Computed values

Titanium substituting for indium (Ti_In) (next to 4 P) in In4AlP3Sb2 (I-4m2, tetragonal) (1 in every 12 substituted) was studied in HSE06, where its substitution energy equals -0.4 eV.
Within PBEsol, copper substituting for gold (Cu_Au) in BaAu2Sn intermetallic (R-3m, rhombohedral) (1 in every 16 substituted) is found to have a substitution energy of 0.6 eV.
Within PBEsol, Bi substituting for Pb in Pb2AlNbO6 (Fm-3m) (1 in 8) is found to have a substitution energy of 1.7 eV.
Bromine substituting for sulfur (Br_S) (site 2 of 2) in YAgS2 (yttrium silver sulfide) (P212121, orthorhombic) (1 in every 16 substituted) was studied in r2SCAN, where its substitution energy equals 1.2 eV.
Manganese substituting for iron (Mn_Fe) in Fe3Te8 (iron telluride) (R-3, rhombohedral) (1 in every 9 substituted) was studied in r2SCAN, where its substitution energy equals -0.9 eV.
Within r2SCAN, lithium substituting for gallium (Li_Ga) in SC16 GaAs (1 in every 32 substituted) is found to have a substitution energy of 0.4 eV.
Within PET-MAD-S 1.6 (machine-learned potential), Ga substituting for Si (next to 1 Mo, 5 Si, 2 V and 2 W) in V2WMoSi8 (P2/m) (1 in 16) is found to have a substitution energy of 0.8 eV.
Oxygen substituting for chlorine (O_Cl) (site 1 of 3) in CsCaMnCl6 (cesium calcium manganese chloride) (C2, monoclinic) (1 in every 18 substituted) was studied in HSE06, where its substitution energy equals 1.2 eV.
Indium substituting for niobium (In_Nb) in Sr2NbO4 (strontium niobium oxide) (I4/mmm, tetragonal) (1 in every 5 substituted) was studied in HSE06 (remark: doubtful: it includes the strain energy of another functional's geometry), where its substitution energy equals 1.7 eV.
Lead substituting for silicon (Pb_Si) in stannite-type Cu2HgSiTe4 (1 in every 4 substituted) was studied in LDA (remark: doubtful: it includes the strain energy of another functional's geometry), where its substitution energy equals 0.4 eV.
Silicon substituting for germanium (Si_Ge) in ZrCuGe (zirconium copper germanide) (I4/mmm, tetragonal) (1 in every 10 substituted) was studied in r2SCAN, where its substitution energy equals -0.2 eV.
Ruthenium substituting for bismuth (Ru_Bi) in SrBi2O6 (strontium bismuth oxide) (P-31m, trigonal) (1 in every 6 substituted) was studied in PBEsol, where its substitution energy equals -0.3 eV.
Within LDA, Ge substituting for Si (site 2 of 2) in 4H-SiC (P63mc) (1 in 16) is found to have a substitution energy of 1.4 eV.
Selenium substituting for tellurium (Se_Te) in Sc5SbTe4 (I4/m, tetragonal) (1 in every 12 substituted) was studied in HSE06, where its substitution energy equals -1.1 eV.
Within r2SCAN+SOC, Sn substituting for In in MgZr2In (P4/mmm) (1 in 8) (remark: doubtful: it includes the strain energy of another functional's geometry) is found to have a substitution energy of -0.4 eV.
Aluminum substituting for tin (Al_Sn) in Nb5Sn intermetallic (C2/m, monoclinic) (1 in every 4 substituted) was studied in PBEsol, where its substitution energy equals 0.1 eV.